First-principles data

## a-InGaZnO4 obtained at a quenching rate of 3 K ps⁻¹, O atom (bonded to 2 Ga and 1 Zn at 1.81 to 1.95 Å), defect-free, quenched sample 1
r2SCAN results
remark: such values missed their lab check; a learned potential made the glass
¹⁷O quadrupole coupling constant (C_Q): 4.75 MHz
electric-field-gradient (EFG) asymmetry η: 0.78